Computed values

O vacancy near the o-HfO₂(100)/a-SiO₂ interface, 0.6 Å from interface 1 in a-SiO₂, coordinated by 1 Hf and 1 Si by HISS (remark: one site in one model; the carrier is trapped on other atoms nearby; not converged with the cell's size; the same calculation in HSE06 missed its lab check) => effective correlation energy U for defect charge q = -1 -0.38 eV
wurtzite ZnO in P63mc, S on O's site next to a vacancy of O, charge 0, Cs symmetry, local vibrational mode: the 3rd highest of 3, in a phonon gap by r²SCAN (remark: its lab check passed, but had no case like this) => harmonic frequency shift Δω for ³⁴S relative to ³²S at the defect's sulfur site -6.9 cm⁻¹